DFT results

r²SCAN+rVV10 gives a free-standing (110) film of 6 cation layers cut from rutile (P42/mnm) TiO2 (2×1 cell, bare, doped with 2 Lu for Ti and 1 O vacancy per 38 Å² cell, dopants in the outermost cation layer) (remark: not checked against measurements) a solution energy (taking up bixbyite Lu2O3 and giving off rutile TiO2) of 0.597 eV per Lu and a change on doping in the vacuum-level step (face near the dopants minus far face) of -0.55 eV. LDA on r²SCAN+rVV10 geometries gives a free-standing (-111) film of 6 cation layers cut from monoclinic (P21/c) ZrO2 (bare, doped with 2 Lu for Zr and 1 O vacancy per 44 Å² cell, dopants in the outermost cation layer) (remark: not checked against measurements) a solution energy (taking up bixbyite Lu2O3 and giving off monoclinic ZrO2) of -0.086 eV per Lu and a change on doping in the vacuum-level step (face near the dopants minus far face) of -0.76 eV.